Simulation summary

Q: What does revTPSS give for Zn4S2SeTe (P3m1)?
A: The hole conductivity effective mass (directional harmonic mean) is 0.289 m_0.

Task: estimate the SCAN+rVV10 result for RhClBr2 (C2/m).
Answer: hole conductivity effective mass (directional harmonic mean) 2.312 m_0